Ba2La4CuPtO10 (Cmmm) / r²SCAN and HSE06 / static dielectric constant 27.7
monoclinic Na$_{2}$PdP$_{2}$O$_{7}$ (C2/c) / r2SCAN / electron Frohlich coupling 7.11 / hole Frohlich coupling 8.33 / mean longitudinal polar phonon 59 meV
triclinic YMnGeO$_{5}$ (P$\bar{1}$), T = 600 K / r²SCAN+U / lattice thermal conductivity 2.2 W/(m K) / isotopically pure lattice thermal conductivity 2.2 W/(m K) / lattice thermal conductivity in 100 nm grains 2.0 W/(m K) / lattice thermal diffusivity 0.67 mm²/s / isochoric heat capacity 3.22 MJ/(m³ K) / heat capacity weighted anharmonic linewidth percent of frequency 4.9
ZrF4 (P21/c) / r2SCAN / vibrational free energy (50 K) 57 meV/atom / vibrational free energy (100 K) 55 meV/atom / vibrational free energy (200 K) 46 meV/atom / vibrational free energy (298 K) 29 meV/atom / vibrational free energy (600 K) -63 meV/atom / vibrational free energy (1000 K) -241 meV/atom
Bi3TiNbO9 (P21) / r2SCAN / vibrational free energy (50 K) 57 meV/atom / vibrational free energy (100 K) 55 meV/atom / vibrational free energy (200 K) 42 meV/atom / vibrational free energy (298 K) 21 meV/atom / vibrational free energy (600 K) -81 meV/atom / vibrational free energy (1000 K) -273 meV/atom
trigonal RbGaSbH (P3m1) / r²SCAN+rVV10 / vibrational free energy (50 K) 63 meV/atom / vibrational free energy (100 K) 57 meV/atom / vibrational free energy (200 K) 35 meV/atom / vibrational free energy (298 K) 4 meV/atom / vibrational free energy (600 K) -128 meV/atom / vibrational free energy (1000 K) -357 meV/atom
cubic ordered Mg$_{0.125}$Cd$_{0.875}$Te (F$\bar{4}$3m) / r2SCAN / powder d 46.3 pm/V / largest d with pump and harmonic polarised alike 63.3 pm/V / refractive index 2.66 / Miller ratio 0.206 pm/V
monoclinic MgBe$_{2}$Te$_{3}$ (Cc) / r²SCAN+rVV10 and r²SCAN / elastic constant (C11) 93.8 GPa / elastic constant (C12) 36.5 GPa / elastic constant (C13) 26.3 GPa / elastic constant (C22) 95.7 GPa / elastic constant (C23) 28.7 GPa / elastic constant (C33) 94.3 GPa
orthorhombic Y$_{2}$TeO$_{6}$ (P2$_{1}$2$_{1}$2$_{1}$), p-type carriers / r²SCAN with spin–orbit coupling (remark: The holes are so heavy that they may hop rather than move in bands, which the calculation assumes) / highest power factor over relaxation time (300 K) 5.5 ×10¹⁰ W/(m K² s) / highest power factor over relaxation time (600 K) 5.2 ×10¹⁰ W/(m K² s) / highest power factor over relaxation time (900 K) 4.7 ×10¹⁰ W/(m K² s)
monoclinic Cd$_{2}$P$_{3}$I (C2/c), electron carriers / r²SCAN with spin–orbit coupling / highest power factor over relaxation time (with a coefficient of at least 100 microvolt per K, 300 K) 4.5 ×10¹⁰ W/(m K² s) / highest power factor over relaxation time (with a coefficient of at least 100 microvolt per K, 600 K) 14 ×10¹⁰ W/(m K² s)
Sm(SO4)(OH) (P21/c) / r2SCAN / vibrational free energy (50 K) 116 meV/atom / vibrational free energy (100 K) 114 meV/atom / vibrational free energy (200 K) 106 meV/atom / vibrational free energy (298 K) 92 meV/atom / vibrational free energy (600 K) 18 meV/atom / vibrational free energy (1000 K) -129 meV/atom
monoclinic YCoF$_{5}$ (C2/c), T = 300 K / r²SCAN+U / frequency below which heat is carried (50%) 69 cm-1 / frequency below which heat is carried (90%) 277 cm-1